## amorphous In-Zn oxide (In:Zn = 1:5)
HSE results
remark: a learned potential made the glass
share of the highest filled state on In: 1 %
share of the highest filled state on Zn: 19 %
share of the highest filled state on O: 80 %

## In-Zn-O in the amorphous phase, cation composition In:Zn = 5:1
HSE results
remark: a learned potential made the glass
share of the highest filled state on In: 4 %
share of the highest filled state on Zn: 8 %
share of the highest filled state on O: 87 %

## In-Ti-O in the amorphous phase, cation composition In:Ti = 5:1
HSE results
remark: a learned potential made the glass; not checked against measurements
share of the highest filled state on In: 5 %
share of the highest filled state on Ti: 1 %
share of the highest filled state on O: 94 %